Simulation summary

GAM predicts that a neutral Si-on-Al antisite in SrAlSiN3 (P21) (48-atom cell, from the pure elements) (remark: doubtful: it includes the strain energy of another functional's geometry) has a formation energy of 1.94 eV. MACE-MPA-0 (machine-learned potential) gives iron replacing nickel (FeNi) (site 4 of 4) in Ni9Sn2Sb (P4/mmm) (substituted fraction x = 1/36) a substitution energy of 0.61 eV. PET-MAD-S 1.6 (machine-learned potential) predicts that Ga2Al10As3P5Sb4 (Cm) has a shear modulus (Hill average) of 36.60 GPa, a Young's modulus (Hill average) of 92.48 GPa, a highest zone-centre vibration of the computed cell of 439.9 cm⁻¹, an energy of mixing from GaAl5As4Sb2 and GaAl5P4Sb2 in the P3m1 structure of 5.726 meV/atom, a Poisson's ratio (Hill average) of 0.263 and a Vickers hardness (empirical estimate) of 5.527 GPa. HSEsol predicts that the (101) surface of Ti4CoBi2 (I4/mcm) (slab thickness = 8.7 Å) has a work function of 3.83 eV. HSE06 predicts that YNbN2 (P63/mmc) has a computed band gap of 0.34 eV. r2SCAN gives the (100) surface of zircon-type YbVO4 (slab thickness = 3.5 Å) (remark: doubtful) an electron affinity of 6.81 eV. r2SCAN gives Ba4SnGeP4 (P21) a mean distance from Ge to its 3 nearest neighbours of 2.417 Å and a mean distance from Sn to its 3 nearest neighbours of 2.535 Å. r2SCAN gives the (10-10) surface of TaCrAlC (P63mc) (slab thickness = 10.3 Å) a net magnetic moment of 0.51 μB per atom. r2SCAN predicts that the (10-10) surface of HfMo2N3 (P6322) (slab thickness = 8.7 Å) has a surface energy of 2.48 J/m². optB88-vdW predicts that the (10-10) surface of FeNiGe (P63/mmc) (10.4 Å film) (remark: not the ground state; doubtful: it includes the strain energy of another functional's geometry) has a surface energy of 1.57 J/m². PBEsol predicts that lead replacing indium (PbIn) in hexagonal YInO3 (P63cm) (substituted fraction x = 1/6) has a substitution energy of 2.33 eV. PBEsol gives Sr3ZnTaNbO9 (P3m1) (remark: doubtful) a hole mass (harmonic mean over directions) of 0.818 m_e. HSE12s gives the (100) surface of Fr2SnI4 (I4/mmm) (slab thickness = 12.3 Å) (remark: doubtful: it includes the strain energy of another functional's geometry) a surface energy of 0.07 J/m². HSE06 predicts that a neutral tin-site vacancy (VSn) (site 3 of 4) in AuCu7Sn8 (P-3m1) (48-atom simulation cell, with respect to the elemental phases) (remark: doubtful: it includes the strain energy of another functional's geometry) has a formation energy of 1.41 eV. r2SCAN+D3(BJ) predicts that TiPtTe4 (P-3m1) has a density of states within about 0.4 eV of the Fermi level of 0.470 states/eV per atom. PBEsol predicts that SrHg2InBi (C2/m) has a formation energy of -0.38 eV per atom. r2SCAN gives La4MnOSe6 (P63mc) a computed widest gap near the Fermi level of 1.718 eV and a computed gap between filled and empty levels of 1.718 eV. r2SCAN+SOC predicts that oxygen replacing nitrogen (ON) (next to 6 Mo) in TiMoAlN (P-3m1) (substituted fraction x = 1/8) has a density of states within about 0.4 eV of the Fermi level of 0.502 states/eV per atom. r2SCAN gives germanium replacing aluminum (GeAl) (site 4 of 4) in InGa3Al4N8 (P3m1) (substituted fraction x = 1/12) a substitution energy of 4.04 eV. r2SCAN+rVV10 gives Zr2Pt2Te2SSe5 (Pm) a volume of 24.5 Å³ per atom. HSE06+SOC predicts that barium replacing lanthanum (BaLa) in Na2LaO6I (R-3) (substituted fraction x = 1/7) has a net spin moment of the cell of 0.967 μB and a largest spin moment on one atom of 0.047 μB. PBEsol+U predicts that the (11-20) surface of Hg2Zn3SeTe4 (R3m) (slab thickness = 8.7 Å) (remark: doubtful: it includes the strain energy of another functional's geometry) has a surface energy of 0.24 J/m². r2SCAN gives a neutral germanium-site vacancy (VGe) in SrCoRuGe2 (I-4m2) (supercell size: 25 atoms) a density of states within about 0.4 eV of the Fermi level of 0.543 states/eV per atom. HSE06 predicts that the (010) surface of GeSiC (Cm) (9.9 Å film) (remark: doubtful) has a computed smallest direct gap of 0.546 eV. r2SCAN+rVV10 gives the neutral lithium self-interstitial (Li_i) in LiYS2 (I41/amd) (32-atom simulation cell, with respect to the elemental phases) a formation energy of 0.29 eV. PBEsol gives Rh5Si3 (Pbam) a volume of 13.0 Å³ per atom. HSE06 predicts that the (11-20) surface of Mg4Au3Cu (R-3m) (slab thickness = 6.8 Å) has a density of states within about 0.2 eV of the Fermi level of 0.282 states/eV per atom. optB88-vdW predicts that mercury replacing aluminum (HgAl) (site 1 of 2) in ordered Ga0.25Al0.75As (I-42m) (substituted fraction x = 1/12) (remark: doubtful: it includes the strain energy of another functional's geometry) has a substitution energy of 2.21 eV. MACE-MPA-0 (machine-learned potential) gives the (11-20) surface of MgTiN2 (R-3m) (slab thickness = 4.5 Å) a surface energy of 2.53 J/m². r2SCAN gives a neutral gallium-site vacancy (VGa) (4-fold site) in Ba2CuGa3Al4 (P-4m2) (supercell size: 30 atoms) a density of states within about 0.4 eV of the Fermi level of 0.374 states/eV per atom. HSE06 predicts that the (100) surface of Mg2ScCu (I4/mmm) (slab thickness = 8.9 Å) has a density of states within about 0.2 eV of the Fermi level of 0.599 states/eV per atom. HSE06 gives antimony replacing germanium (SbGe) in Ca2GeO4 (Fddd) (substituted fraction x = 1/6) a computed widest gap near the Fermi level of 3.218 eV, a computed gap between filled and empty levels of 1.169 eV, a net spin moment of the cell of 1 μB and a largest spin moment on one atom of 0.247 μB.